DFT results

Crystal  Symmetry  System  Functional  Remark  Result
InAl3STe5  Cm  -  DFT (LDA)  -  reciprocal of the direction-averaged inverse hole effective mass 0.419 m₀
CuPS3  P42/mnm  under 2 GPa  DFT (r2SCAN)  -  reciprocal of the direction-averaged inverse hole effective mass 1.328 m₀
MgCd3TeSe3  Cm  -  DFT-PBEsol  -  reciprocal of the direction-averaged inverse hole effective mass 0.271 m₀
Mg6STe5  P3m1  -  DFT-PBEsol  -  reciprocal of the direction-averaged inverse hole effective mass 0.563 m₀; Hill-averaged shear modulus G_H 11.66 GPa; aggregate Young's modulus Y (VRH) 31.75 GPa; elastic stiffness constant C11 54.80 GPa; elastic stiffness constant C12 31.31 GPa
γ-Ge3N4  Fd-3m  -  DFT (r2SCAN)  doubtful  reciprocal of the direction-averaged inverse hole effective mass 0.918 m₀
Cd2HfZrN4  P2/m  -  TASK  doubtful  reciprocal of the direction-averaged inverse hole effective mass 0.604 m₀
Ba2CaTe3  P-3m1  -  DFT (r2SCAN)  -  reciprocal of the direction-averaged inverse hole effective mass 0.433 m₀; Hill-averaged shear modulus G_H 19.61 GPa; aggregate Young's modulus Y (VRH) 49.21 GPa; elastic stiffness constant C11 56.82 GPa; elastic stiffness constant C12 18.45 GPa
Cs2NiTeO6  P-3m1  -  DFT (r2SCAN)  doubtful: two programs disagree under PBEsol  reciprocal of the direction-averaged inverse hole effective mass 5.325 m₀